DFT results

Y2Rh3PtSi4 in P-4m2 | r2SCAN | V/N: 17 Å^3/atom